First-principles data

With r2SCAN on r2SCAN+rVV10 geometries, we obtain for the reaction Se-Se + H2S → Se-SH + H-Se of one molecule with one Se-Se bond in glassy GeSe2 (scissile homonuclear Se–Se bond of 2.34 Å, picked for low TS energy, attacked Se bound to 1 Se and 1 Ge, leaving Se bound to 1 Se and 1 Ge at an angle of 102° to the bond) (remark: not checked against measurements; a learned potential made the glass) a pre-reaction complex (PRC) formation energy from the free gas molecule and the empty glass host of 0.09 eV.
With rev-vdW-DF2, we obtain for the reaction Ti(CH3CH(CH3)O)* → Ti(CH3C(CH3)O)* + H* on Si/Ti-terminated C54-TiSi2(131) (axes a < b < c) a d_TS(C-H), breaking bond of 1.88 Å, an abs(ν_imag) at the TS, rigid slab of 596 cm^-1, a transition-state net Bader charge of the adsorbate of 0.07 e and a zero-point energy contribution to the forward activation barrier of -0.20 eV.
With LAK on r2SCAN geometries, we obtain for cubic BN (F-43m) with S on 6.25% of the N sites (5.3×10²¹ cm⁻³) (periodic array of neutral dopants, at the undoped r2SCAN lattice, no spin-orbit coupling) (remark: not checked against measurements) a number of free electrons donated by each dopant atom of 1.
With RPBE on rescaled PBEsol geometries, we obtain for the [11-2]-oriented open step on the nitrogen-terminated (111) face of cubic titanium nitride (Fm-3m, no. 225) (step of single-layer height, not reconstructed, (7 11 9) vicinal model, terrace width = 13.4 Å, energetically preferred edge termination (PBEsol, midpoint chemical potentials), lowest edge coordination number 3 at N, step excess ΔN_N = −1 per period with respect to bulk and terraces) (remark: such dipoles came out smaller than the few measured ones) a dipole moment per step-edge period μ_step (positive for a work function decrease) of 2.585 D.
With transition-state theory on RPBE//r2SCAN+rVV10, we obtain for the reaction O-H* + InCp → O-In* + CpH (first ligand exchange) on InGaZnO4 (amorphous, OH coverage 6.9 nm⁻²) (A_cell = 1.16 nm²) (remark: r2SCAN+rVV10 missed its lab check on barriers; a higher saddle may lie on the way; one patch of a glass that a learned potential made) a log10 of the reaction rate per free site (s⁻¹) from the gas phase at 1 Torr and 100 °C of -8.6, a log10 of the reaction rate per free site (s⁻¹) from the gas phase at 1 Torr and 200 °C of -6.5, a log10 of the reaction rate per free site (s⁻¹) from the gas phase at 1 Torr and 300 °C of -5.1 and a log10 of the reaction rate per free site (s⁻¹) from the gas phase at 1 Torr and 400 °C of -4.1.
Calculations on an ordered monolayer of the amine C4H11N (R-NH2 → RNH2*, R = butyl) on bare Re(0001) (5.08 molecules per nm², 1 per cell) with BEEF-vdW on rev-vdW-DF2 geometries (remark: not checked against measurements) yield a grafting energy per molecule from the vapour onto the ungrafted surface (favourable when negative) of -0.78 eV and a substrate work function before coating of 5.22 eV.
With r2SCAN+rVV10, we obtain for orthorhombic antipolar Hf0.5Zr0.5O2 (space group No. 61, Pbca) containing yttrium on 12.5% of its cation sites and charge-balancing oxygen vacancies on 3.12% of its O sites (epitaxially strained to the (111) plane of the polar phase at -2% biaxial strain, in its own lowest-energy orientation, single Hf14Zr14Y4O62 SQS) (remark: not checked against measurements) a shortest axis of the pseudocubic unit cell of 5.053 Å, an intermediate pseudocubic lattice constant of 5.098 Å and a max(a_pc, b_pc, c_pc) of 5.192 Å.
With HSE, we obtain for the W_{Ga} defect in β-gallium oxide (C2/m, no. 12) (charge 0, spin 3/2, on the Ga site with 6 O at a mean 2.00 Å, about Cs symmetry, nucleus: Ga with 4 O at 1.83 to 1.87 Å, 3.43 Å from the atom with the most spin, mean of 2 alike) a ⁶⁹Ga quadrupole coupling constant of 15.2 MHz, a quadrupole asymmetry parameter of 0.64, a ∫(ρ↑ − ρ↓) dV over the atom's Voronoi cell of 0.004 electrons, a spin-up minus spin-down s occupation in the atom's PAW sphere of 0.002 electrons and a l = 1 component of the spin population in the atom's PAW sphere of 0.002 electrons.
With RPBE on r2SCAN geometries, we obtain for the Be_{Ru} defect in tetragonal Ru2Al3 (I4/mmm, no. 139) (chemical-potential range limited by precipitation of the pure elements or by vacancies forming spontaneously, without other compounds as competing phases) (remark: not checked against measurements) a Be impurity formation energy in the Ru-rich limit, referenced to bulk Be of 1.87 eV and a Be impurity formation energy in the Al-rich limit, referenced to bulk Be of 0.18 eV.
Calculations on an In atom (neighbours O at 2.14, 2.15, 2.20, 2.20 and 2.31 Å; H at 1.89 Å; nearest metal Zn at 3.05 Å; 1.89 Å from the defect) at interstitial H (charge -1; as H on metal; nearest metals In at 1.9 Å, In at 2.2 Å, Ga at 2.8 Å, Zn at 2.9 Å and In at 2.9 Å) in a-In–Ga–Zn–O with cation ratio In:Ga:Zn = 3:1:1 with HSE06 ΔSCF on r2SCAN geometries (remark: not checked against measurements; a learned potential made the glass; usually not the lowest form at this charge; without the cell's charged background, about 0.2 eV higher per unit of positive charge) yield an In 3d core-level binding energy shift relative to the In average in the defect-free film of -0.47 eV.
With RPBE on rescaled rev-vdW-DF2 geometries, we obtain for the As_Ti defect 5.1 Å beneath the Si/Ti-terminated (210) surface of TiSi (setting with a > c > b) (remark: the same calculation in rev-vdW-DF2 missed its lab check on pure metals) a substitution energy E_sub with AsH3 gas minus 3/2 H2 as the As reservoir and solid Ti as the Ti reservoir of 3.46 eV.
With r2SCAN+rVV10, we obtain for the reaction Si-O + H2S → Si-SH + H-O of one molecule with one Si-O bond in amorphous SiO2 (OH/Si = 1/6, modeled as Si36O75H6) (for one representative 1.59 Å Si–O bond, attacked Si coordinated by 4 O, leaving O by 2 Si, Si–O–Si angle 172°) (remark: the glass is a bond-switching model; the attacked bond doesn't fully break) a computed electronic gap of the cell at k = 0 in the transition state (TS) of 4.56 eV and a computed E_g(Γ) of the product cell of 4.67 eV.
With TASK, we obtain for C on O's site with added F near the interface of amorphous Al2O3 on amorphous InGaZnO4 (1.2 Å into the amorphous InGaZnO4 from interface 1) (remark: one site in one model; shallow levels aren't counted; a nearby site is lower; a lower state of another sort isn't counted; includes a wider rearrangement of the stack; its depth differs with its charge) a lowest-formation-energy charge state with the Fermi level at the valence band edge of amorphous InGaZnO4 of 5 e and a q(E_F = E_CBM), a-InGaZnO4 of -1 e.
Calculations on an In atom (bonded to 4 O; to 5 O without the defect; 2.71 Å from the defect) at an O vacancy (charge +2; the missing O was bonded to 3 In and 1 Zn; nearest metals In at 2.3 Å, In at 2.4 Å, In at 2.7 Å, Zn at 2.8 Å and Zn at 3.2 Å) in amorphous InZnO_x (In/Zn = 1/5) with LAK on r2SCAN geometries (remark: such values missed their lab check, which had only other elements; a learned potential made the glass) yield a QCC C_Q for In-115 of 208 MHz.
Calculations on the band of the Si-O stretch of O bonded to La and Si (the lower in wavenumber of 2 such; one mode per cell) at the reacting site after the step La-O-H* + Hf(NMe2)4 → La-O-Hf(NMe2)3* + HNMe2 (earlier: LaCp3 binds at O-H and loses Cp as CpH, then H2O replaces the grafted group's Cp with OH, releasing CpH (twice)) on α-cristobalite SiO2(101) with 4.9 single silanols per nm² (1.6 nm² cell) with rev-vdW-DF2 (remark: other bonds also changed, which the equation doesn't show; the product may have lower forms) yield an average bond length for the stretching mode of 1.603 Å.
Calculations on acac loss from adsorbed Rh(C2H4)2(acac), giving Rh(C2H4)2* + acac*, on Rh(100) (acac: acetylacetonate) with rev-vdW-DF2 (remark: DFT didn't follow the whole path) yield a d_TS(Rh-O), breaking bond of 3.25 Å, an abs(ν_imag) at the TS, rigid slab of 64 cm^-1, a transition-state net Bader charge of the adsorbate of -0.61 e and a zero-point energy contribution to the forward activation barrier of -0.09 eV.